First-principles data

Calculations on a free-standing (100) film of 6 cation layers cut from polar orthorhombic (Pca21) ZrO2 (polar axis c, 1×2 cell, bare, doped with 1 Al for Zr and 1 F for O per 51 Å² cell, dopants in the second cation layer) with r2SCAN+rVV10 (remark: not checked against measurements) yield an E_sol(Al) per Al, corundum and HF absorbed, monoclinic ZrO2 and H2O expelled of -0.664 eV per Al and a doping-induced change in the vacuum level difference (dopant-side surface minus opposite surface) of 0.33 eV. Calculations on a vacuum-separated HfO2 (001) slab containing 6 cation layers and constructed from the monoclinic structure (space group P21/c) (2 × 1 lateral supercell, no passivation, Al_Hf ×1 and F_O ×1 per 53 Å² cell, dopants in the second cation plane) with r2SCAN+rVV10 (remark: not checked against measurements) yield an E_sol(Al) per Al, corundum and HF absorbed, monoclinic HfO2 and H2O expelled of -0.070 eV per Al and a doping-induced change in the vacuum level difference (dopant-side surface minus opposite surface) of 0.02 eV.